| Compound | Symmetry | Case | Theory | Remark | Result |
|---|---|---|---|---|---|
| Sn4 cluster on Ti(0001) | - | lowest-energy structure found, unreacted with the surface | RPBE | the same calculation in r2SCAN+rVV10 missed its lab check; the slab's magnetism may be an artefact | binding energy per atom against isolated adatoms (positive if bound) 0.01 eV; energy to detach one atom as an isolated adatom -0.02 eV; binding energy per atom against free atoms (positive if bound) 3.80 eV; energy to split into adsorbed clusters of 2 and 2 atoms -0.10 eV |
| Ag in place of one Rh atom 3.7 Å below the Rh(100) surface | - | - | rev-vdW-DF2 | this method missed its lab check on pure metals | substitution energy (Ag taken from solid Ag, Rh returned to solid Rh) 1.08 eV |
| Cl segregated at the fcc Cu Σ5 (210)[001] symmetric tilt GB | - | sitting substitutionally on Cu positions, solute excess counted as 3.5 solute atoms per nm² | r2SCAN + Landauer transport | this method missed its lab check on pure metals' clean boundaries; the solute changed the boundary's structure; may not be converged | specific resistance added to the clean boundary's 0.636 fΩ m²; specific resistance 0.778 fΩ m²; mean electron reflection probability 47.4 %; Landauer conductance per area 0.6095 ×10¹⁵ S/m² |
| clean (110) surface of InP following HCl adsorption to a coverage of 2.0 molecules/nm² | - | 1.47 nm^2 surface supercell | r2SCAN+rVV10 | from a provisional projection | mean ICOHP of the intact back bonds to P before the modification (surface In bonded to 1 Cl of the added atoms) -4.89 eV; mean ICOHP of the intact back bonds to P after the modification (surface In bonded to 1 Cl of the added atoms) -4.37 eV |
| a-SiO₂ surface at a coverage of 4.1 F nm⁻² | - | etch step (*O)SiF3 + HF(g) + NH3(g) → *OH + NH3(g) + SiF4(g) (HF breaking the last Si-O back bond, with NH3 as the proton's relay; once the site has reacted with 1 HF), initial d(Si-F) = 1.56, 1.57, 1.57 Å and d(Si-O) = 1.61 Å at the reacting Si, 1.61 Å bond broken, cell area 1.45 nm² | r2SCAN+rVV10 | one patch of a glass that a learned potential made; one site of one small amorphous model; the saddle covers only a later part of the step; the surface is metastable, as it has a lower form | zero-point correction to the transition-state energy (relative to the separated reactants) 0.18 eV |
| gas-phase DEA reaction e⁻ + CH₂FCH₂F → CH₂F⁻ + CH₂F | - | parent molecule: 1,2-difluoroethane | r2SCAN-D4//ωB97X-D3(BJ) | not checked against measurements | thermochemical threshold energy at 0 K 3.58 eV |
| amorphous In-Ga-Zn-O (In:Ga:Zn = 3:1:1) | - | In atom (neighbours O at 2.06, 2.13, 2.14, 2.16 and 2.31 Å; nearest metal Zn at 3.05 Å; 4.32 Å from the defect) at an O vacancy (charge +1; the missing O was bonded to 2 In and 2 Zn; nearest metals Zn at 1.7 Å, In at 2.1 Å, Zn at 2.3 Å, In at 2.4 Å and In at 3.8 Å) | LAK on r2SCAN geometries | a learned potential made the glass; it may ionize in a larger cell; this form is never the stable one in HSE06 | net s spin on the atom (in its PAW sphere) 0.003 electrons; net p spin on the atom (in its PAW sphere) 0.002 electrons; net d spin on the atom (in its PAW sphere) 0.001 electrons |
| amorphous Al₂O₃ surface bearing 7.2 OH groups per nm² | - | reaction O-H* + GaMe3 → O-GaMe2* + CH4 (GaMe3 = trimethylgallium) at a full inhibitor layer of (dimethylamino)trimethylsilane (bound by SiMe3(NMe2) + H* → SiC3H9* + C2H7N; 2.7 per nm²), less one molecule per cell,, simulation cell cross-section 1.11 nm² | r2SCAN+rVV10 | not checked against measurements; one patch of a glass that a learned potential made; the slab has a lower form | transition-state energy (relative to the separated reactants) -0.92 eV; activation barrier (from the adsorbed state) 0.37 eV; shift of the transition-state energy by the inhibitor (inhibited less uninhibited surface, each at its best site) -0.02 eV; reaction energy (from the separated reactants to the adsorbed products) -2.68 eV; reaction energy (from the separated reactants to the separated products) -2.43 eV |
| silicon (100)-(2×1) surface in which every dimer carries one NH₂ group and one hydrogen atom (NH₂ always on the same side of the row) | - | reaction aniline → NHPh* + H* (by N-H scission, opening one of the surface's Si-Si bonds), simulation cell cross-section 1.18 nm² | ωB97M-V//r2SCAN+rVV10 | not checked against measurements | reaction energy (from the separated reactants to the adsorbed products) -0.88 eV |
| amorphous In-Ga-Zn-O (In:Ga:Zn = 1:1:4) | - | Zn atom (bonded to 5 O; to 4 O without the defect; 3.55 Å from the defect) at an O vacancy (charge +2; the missing O was bonded to 1 Ga and 3 Zn; nearest metals Zn at 2.2 Å, Zn at 2.4 Å, Ga at 2.4 Å, Zn at 2.6 Å and Ga at 3.1 Å) | LAK on r2SCAN geometries | such values missed their lab check; a learned potential made the glass | quadrupole coupling C_Q of ⁶⁷Zn -38.4 MHz |
| Os-rich APB on (1 1 1) with R = 1/2[1 1̄ 1] in CsCl-type OsAl | - | - | DFT (r2SCAN) | - | excess volume per area (against the perfect crystal with as many atoms) 0.19 Å; shortest Al-Al distance 2.87 Å; shortest Al-Os distance 2.55 Å; shortest Os-Os distance 2.63 Å |
| ion-pair production in the gas phase (e + ZrF₄ → ZrF₃⁺ + F⁻ + e) | - | - | CCSD(T)//ωB97X-D3(BJ) | not checked against measurements | thermochemical threshold energy at 0 K 11.34 eV |
| gas-phase dissociative ionization e⁻ + SeMe → Se + CH3⁺ + 2 e⁻ | - | - | r2SCAN-D4//ωB97X-D3(BJ) | not checked against measurements | thermochemical threshold energy at 0 K 12.77 eV |
| the reaction Si(CH3)2* → SiCH3* + CH3* on W(110) | - | - | harmonic transition-state theory on r2SCAN+rVV10//rev-vdW-DF2 | the same calculation in rev-vdW-DF2 missed its lab check on barriers | log10 of the forward rate constant in s⁻¹ (200 °C) 11.1; log10 of the forward rate constant in s⁻¹ (300 °C) 11.4; log10 of the forward rate constant in s⁻¹ (400 °C) 11.6; log10 of the backward rate constant in s⁻¹ (300 °C, per site at unit coverages) 0.5 |
| F_O in amorphous In-Ga-Zn-O (In:Ga:Zn = 1:4:1) | - | at an O site with original bond lengths of 1.83 and 1.87 Å (Ga–O) and 2.25 Å (In–O) | DD-PBE0 | a learned potential made the glass; not checked against measurements; one site in one model | reaction energy of filling the O vacancy (negative if favourable) (from ½F2, charge 0 when empty and +1 when filled, Fermi level at the conduction band minimum) -3.84 eV; reaction energy of filling the O vacancy (negative if favourable) (from ½F2, charge +2 when empty and +1 when filled, Fermi level at the conduction band minimum) -5.64 eV |
| amorphous InGaZnO4 | - | Zn atom (bonded to 4 O; 3.79 Å from the defect) at interstitial H (charge +1; as a hydroxyl; nearest metals Zn at 2.4 Å, Zn at 2.5 Å, Zn at 2.5 Å, In at 2.7 Å and Ga at 2.9 Å) | DFT (r2SCAN) | such values missed their lab check; a learned potential made the glass; the sign means little, as η is near 1 | quadrupole coupling C_Q of ⁶⁷Zn 24.0 MHz; field-gradient asymmetry η 0.94 |
| W/1H-WS₂ free-standing monolayer with two adjacent top-face S monovacancies (one W atom) | - | adsorption site on approach from below | r2SCAN+rVV10 | - | Bader charge of W 1.14 e; Hirshfeld moment of W 0.00 μB; net spin moment 0 μB; shortest W-W distance 2.24 Å; shortest W-S distance 2.26 Å |
| Sc,Nb-codoped polar orthorhombic ZrO₂ (Pca2₁) with 3.12% Sc and 3.12% Nb on the cation sites | - | fully relaxed, single Zr₃₀ScNbO₆₄ SQS | DFT (r2SCAN) | not checked against measurements | lattice constant a 5.281 Å; lattice constant b 5.064 Å; lattice constant c 5.091 Å |
| amorphous HfO2 with 6.7 OH per nm² | - | reaction O-H* + Hf(NMe2)4 → O-Hf(NMe2)3* + HNMe2 (Hf(NMe2)4 = tetrakis(dimethylamido)hafnium) at a full inhibitor layer of trichloro(propyl)silane (bound by Si(nPr)Cl3 + H* → SiC3H7Cl2* + HCl; 2.5 per nm²), 1.19 nm² cell | r2SCAN+rVV10 | not checked against measurements; a surface atom is drawn up, over an unknown barrier; one patch of a glass that a learned potential made; other bonds change too; the separated products may be too high | reaction energy (from the separated reactants to the separated products) -1.42 eV |
| SiC (carborundum) | P6₃mc | 1/3[1̄100](0001) slip, 4H glide set, free electron density ne = 2×10²⁰ /cm³ | DFT (r2SCAN) | - | slip vector length 1.777 Å |
| amorphous In-Ga-Zn oxide (In:Ga:Zn = 3:2:1) | - | Zn atom (neighbours O at 2.03, 2.04, 2.11, 2.20 and 2.35 Å; H at 1.77 Å; nearest metal Zn at 2.84 Å; 1.77 Å from the defect) at an O vacancy holding one H (charge 0; as H on metal; the missing O was bonded to 1 In, 2 Ga and 1 Zn; nearest metals In at 1.8 Å, Ga at 2.0 Å, Zn at 2.2 Å, Ga at 2.5 Å and Ga at 3.5 Å) | LAK on r2SCAN geometries | a learned potential made the glass; it may ionize in a larger cell; this form is never the stable one in HSE06 | net s spin on the atom (in its PAW sphere) 0.019 electrons; net p spin on the atom (in its PAW sphere) 0.024 electrons; net d spin on the atom (in its PAW sphere) 0.016 electrons |
| gaseous TiCp | - | name: (cyclopentadienyl)titanium | ωB97M-V//ωB97X-D3(BJ) | a ground state's spin is unsure | Ti 4s share of the orbital emptied by vertical ionization 83 %; share of the orbital emptied by vertical ionization that lies outside the free atoms' occupied shells 10 %; root-mean-square radius of the orbital emptied by vertical ionization 2.0 Å |
| LaF₃(0001) slab | - | reaction La* + F* + CH3COOH(g) → La(CH3COO)* + HF(g) at a top La atom (originally bonded to 9 F), 1.33 nm^2 surface supercell | r2SCAN+rVV10 | not checked against measurements | reaction energy of the ligand's uptake -0.04 eV |
| gas-phase dissociation InMe2(NMe2)⁺ → InMe2⁺ + NMe2 | - | - | ωB97M-V//ωB97X-D3(BJ) | not checked against measurements | dissociation energy at 0 K 1.56 eV |